DFT results

CaPd6Sn6 (C2/m, #12), Sb incorporated on the Sn sublattice (site 2 of 3), site fraction 1/12 by mBEEF → density of states within about 0.4 eV of the Fermi level 0.401 states/eV per atom
Zr2Pd3Te10 (P-1, #2), neutral Te monovacancy (site 3 of 5), 30-atom host supercell by HSE06+D3(BJ) → density of states within about 0.4 eV of the Fermi level 0.311 states/eV per atom
SrMgAgAl2 (Imm2, #44), neutral Mg-on-Sr antisite defect, 25-atom host supercell by PBEsol → density of states within about 0.4 eV of the Fermi level 0.473 states/eV per atom
Ba2CuSi3 (Fmmm, #69) by HSE06 → density of states within about 0.4 eV of the Fermi level 0.206 states/eV per atom
LiBa3Nb2O9 (P-3m1, #164) by OFR2 → density of states within about 0.4 eV of the Fermi level 0.660 states/eV per atom
Sn4Si4C3Ge5 (P1) by PBEsol (remark: doubtful: it relaxed to a cell whose proportions differ from the given one's by over 8%) → density of states within about 0.4 eV of the Fermi level 0.114 states/eV per atom
Ti7VCN7 (R3m, #160), As incorporated on the N sublattice (site 5 of 7), 14.3% As doping by r2SCAN → density of states within about 0.4 eV of the Fermi level 0.487 states/eV per atom
ScHfIrPd (F-43m, #216), neutral Hf-on-Ir antisite defect, 32-atom host supercell by r²SCAN+D3(BJ) → density of states within about 0.4 eV of the Fermi level 0.725 states/eV per atom
Zr2CoNi (P21/m, #11), Al incorporated on the Co sublattice, 12.5% Al doping by EV93 → density of states within about 0.4 eV of the Fermi level 0.812 states/eV per atom
TaNb5Ir2 (P-4m2, #115), neutral Ir-on-Ta antisite defect, 32-atom host supercell by HSE06 → density of states within about 0.4 eV of the Fermi level 0.534 states/eV per atom
InBiSb (P63/mmc, #194) by r²SCAN+rVV10 → density of states within about 0.4 eV of the Fermi level 0.504 states/eV per atom
Ta2Si (I4/mcm, #140), Mg incorporated on the Si sublattice, site fraction 1/8 by r2SCAN → density of states within about 0.4 eV of the Fermi level 0.565 states/eV per atom